We ran HSE06 on r2SCAN geometries on an O atom (bonded to 1 In, 2 Ga and 1 Zn at 1.93 to 2.30 Å) in amorphous In-Ga-Zn-O (In:Ga:Zn = 1:2:1) (melt-quench model no. 7, without defects) (remark: such values missed their lab check; a learned potential made the glass) and found that its ¹⁷O quadrupolar coupling constant C_Q is 1.16 MHz.

When an O atom (bonded to 3 In at 2.00 to 2.15 Å) in amorphous In-Ga-Zn-O (In:Ga:Zn = 4:1:1) (melt-quench model no. 6, without defects) is calculated with HSE06 on r2SCAN geometries (remark: such values missed their lab check; a learned potential made the glass), the ¹⁷O quadrupolar coupling constant C_Q is 5.99 MHz.

When an O atom (of a hydroxyl; neighbours Zn at 1.92 Å (which has 4 O), Zn at 2.08 Å (5 O), Zn at 2.09 Å (4 O); H at 1.003 Å; 1.0 Å from the defect) at interstitial H (charge +1; as a hydroxyl; nearest metals Zn at 2.5 Å, Zn at 2.6 Å, Zn at 2.6 Å, Zn at 2.7 Å and Zn at 2.7 Å) in amorphous Ga-Zn oxide (Ga:Zn = 1:5) is calculated with LAK on r2SCAN geometries (remark: such values missed their lab check; a learned potential made the glass; includes a lasting rearrangement of the glass), the ¹⁷O quadrupolar coupling constant C_Q is -4.44 MHz and the electric-field-gradient (EFG) asymmetry η is 0.38.

We ran HSE06 on r2SCAN geometries on an O atom (bonded to 2 In and 2 Ga; to 1 In and 2 Ga without the defect; 2.49 Å from the defect) at an O vacancy (charge 0; the missing O was bonded to 3 Ga; nearest metals Ga at 1.4 Å, Ga at 1.6 Å, Ga at 2.3 Å, In at 3.2 Å and In at 3.7 Å) in amorphous In-Ga oxide (In:Ga = 1:2) (remark: such values missed their lab check; a learned potential made the glass; includes a lasting rearrangement of the glass) and found that its ¹⁷O quadrupolar coupling constant C_Q is 3.01 MHz.

We ran r2SCAN on an O atom (bonded to 1 In, 1 Ga and 1 Zn; 3.73 Å from the defect) at an O vacancy (charge +2; the missing O was bonded to 1 In, 1 Ga and 2 Zn; nearest metals Ga at 2.1 Å, Zn at 2.4 Å, In at 2.6 Å, Zn at 2.8 Å and In at 3.1 Å) in amorphous In-Ga-Zn-O (In:Ga:Zn = 2:1:2) (remark: such values missed their lab check; a learned potential made the glass; includes a lasting rearrangement of the glass; the sign means little, as η is near 1) and found that its ¹⁷O quadrupolar coupling constant C_Q is -4.38 MHz and its electric-field-gradient (EFG) asymmetry η is 0.97.

We ran r2SCAN on an O atom (bonded to 2 In and 2 Zn at 1.90 to 2.17 Å) in non-crystalline In-Zn oxide of metal composition In:Zn = 1:2 (melt-quench model no. 4, without defects) (remark: such values missed their lab check; a learned potential made the glass) and found that its ¹⁷O quadrupolar coupling constant C_Q is -2.06 MHz and its electric-field-gradient (EFG) asymmetry η is 0.59.

We ran r2SCAN on an O atom (bonded to 3 Ga at 1.86 to 1.90 Å) in amorphous Ga2O3 (defect-free, quenched sample 5) (remark: such values missed their lab check; a learned potential made the glass) and found that its ¹⁷O quadrupolar coupling constant C_Q is 6.82 MHz and its electric-field-gradient (EFG) asymmetry η is 0.26.

We ran r2SCAN on an O atom (bonded to 1 Ga and 3 Zn; 3.19 Å from the defect) at an O vacancy holding one H (charge +1; as H on metal; the missing O was bonded to 1 In, 1 Ga and 2 Zn; nearest metals Zn at 1.9 Å, Zn at 2.0 Å, Ga at 2.4 Å, In at 2.4 Å and Zn at 2.9 Å) in amorphous In-Ga-Zn-O (In:Ga:Zn = 1:3:6) (remark: such values missed their lab check; a learned potential made the glass) and found that its ¹⁷O quadrupolar coupling constant C_Q is -3.07 MHz and its electric-field-gradient (EFG) asymmetry η is 0.41.

We ran r2SCAN on an O atom (bonded to 2 Ga and 1 Zn at 1.84 to 1.99 Å) in amorphous In-Ga-Zn-O (In:Ga:Zn = 2:3:1) (melt-quench model no. 7, without defects) (remark: such values missed their lab check; a learned potential made the glass) and found that its ¹⁷O quadrupolar coupling constant C_Q is 4.13 MHz and its electric-field-gradient (EFG) asymmetry η is 0.88.

When an O atom (bonded to 4 In; 2.83 Å from the defect) at an O vacancy holding two H (charge +2; as one H on metal and a hydroxyl; the missing O was bonded to 4 In; nearest metals In at 2.0 Å, In at 2.3 Å, In at 2.4 Å, In at 2.9 Å and In at 4.0 Å) in In2O3 (amorphous) is calculated with LAK on r2SCAN geometries (remark: such values missed their lab check; a learned potential made the glass), the ¹⁷O quadrupolar coupling constant C_Q is -2.14 MHz.

When an O atom (bonded to 2 Ga and 2 Zn; 3.27 Å from the defect) at an O vacancy with one H 3.9 Å away (charge -1; as H on metal; the missing O was bonded to 2 Ga and 1 Zn; the metals nearest to the vacant site are Zn at 1.2 Å, Ga at 1.8 Å, Ga at 2.2 Å, Zn at 3.1 Å and Zn at 3.6 Å) in amorphous In-Ga-Zn oxide (In:Ga:Zn = 1:3:2) is calculated with r2SCAN (remark: such values missed their lab check; a learned potential made the glass; metals trap two of the electrons, and in HSE06 such forms are almost never as stable as charge +1; includes a lasting rearrangement of the glass), the ¹⁷O quadrupolar coupling constant C_Q is 2.28 MHz and the electric-field-gradient (EFG) asymmetry η is 0.78.

We ran HSE06 on r2SCAN geometries on an O atom (bonded to 2 In and 1 Ga; to 2 In and 2 Ga without the defect; 3.25 Å from the defect) at interstitial H (charge +1; as a hydroxyl; nearest metals In at 2.6 Å, Ga at 2.6 Å, In at 2.7 Å, In at 2.8 Å and In at 3.5 Å) in non-crystalline In-Ga oxide of metal composition In:Ga = 2:1 (remark: such values missed their lab check; a learned potential made the glass) and found that its ¹⁷O quadrupolar coupling constant C_Q is 3.49 MHz.